{"formula": "bare RuAl(110)", "case": "surface Al atom (bonded to 6 Ru and 4 Al, and to Al of the adsorbate; 0.1 Å below the adsorbate-free surface's top heavy atom) beside intact adsorbed AlMe3, coverage 1.00 per nm²", "xc": "r2SCAN+rVV10", "shortest Al–Ru bond length [Å]": 2.50, "Al-Ru bond length (max) [Å]": 2.63, "minimum Al–Al bond length [Å]": 2.84, "maximum bond distance r_max(Al–Al) [Å]": 2.98, "Al–Al bond length to the adsorbate [Å]": 2.68}